r2SCAN run on Hf4PdAg (P4/mmm, #123) finished: formation energy from the elements = -0.31 eV atom⁻¹
HSEsol run on YIn31Se32S16 (Cm, #8) finished: formation energy from the elements = -0.64 eV atom⁻¹
HSE06+D3 run on AgCuInAlTe4 (I-4) finished: formation energy from the elements = -0.35 eV atom⁻¹
HSE06 run on ordered Mg0.25Cd0.75S (P-43m, #215) finished: formation energy from the elements = -0.97 eV atom⁻¹
r2SCANh run on Ca8BiTa11O38 (P2, #3) finished: formation energy from the elements = -3.06 eV atom⁻¹
r2SCAN+rVV10 run on Be2SnSiAs4 (I-4, #82) finished: formation energy from the elements = -0.26 eV atom⁻¹
r2SCAN run on LaAl2Ge2 (P-3m1) finished: formation energy from the elements = -0.55 eV atom⁻¹
r2SCAN run on Ti2NbC3 (Pnma, #62) finished: formation energy from the elements = -0.90 eV atom⁻¹
r2SCAN run on NaPd3InSn (P3m1, #156) finished: formation energy from the elements = -0.49 eV atom⁻¹
PBEsol run on LaAuO3 (Pbcm, #57) finished: formation energy from the elements = -1.96 eV atom⁻¹
r2SCAN+rVV10 run on Cd2TeSe (R3m) finished: formation energy from the elements = -0.60 eV atom⁻¹
r2SCAN+U+rVV10 run on MoAs2O7 (P21/c) finished: formation energy from the elements = -1.54 eV atom⁻¹
r2SCAN run on ScNbC2 (R-3m) finished: formation energy from the elements = -0.75 eV atom⁻¹
r2SCAN run on HoCo2Ga3 (Cmcm, #63) finished: formation energy from the elements = -0.41 eV atom⁻¹
r2SCAN run on CaAl2As2O7 (R32, #155) finished: formation energy from the elements = -2.51 eV atom⁻¹
r2SCAN run on Lu2TiO5 (Ama2, #40) finished: formation energy from the elements = -3.63 eV atom⁻¹
HSE06 run on M-gadolinium tantalate finished: formation energy from the elements = -3.34 eV atom⁻¹
r2SCAN+U run on CuFeO(PO4) (Pnma, #62) finished: formation energy from the elements = -1.87 eV atom⁻¹
r2SCAN run on La4Ru (I4_1/amd, #141) finished: formation energy from the elements = -0.24 eV atom⁻¹
r2SCAN run on V3B2 (P4/mbm, #127), nonmagnetic calculation finished: formation energy from the elements = -0.80 eV atom⁻¹; vs observed: V3B2 (P4/mbm): formation enthalpy -303.76 kJ/mol (298 K)
r2SCAN run on Ca2Mn2As2O (C2/m) finished: formation energy from the elements = -1.44 eV atom⁻¹
r2SCAN+rVV10 run on Na3HfNbSi3O12 (Cc, #9) finished: formation energy from the elements = -2.96 eV atom⁻¹
r2SCAN run on Ba2Rh12Sb7 (P-6, #174) finished: formation energy from the elements = -0.54 eV atom⁻¹
r2SCAN run on Co9GaB8 (Cmcm, #63), nonmagnetic calculation finished: formation energy from the elements = -0.13 eV atom⁻¹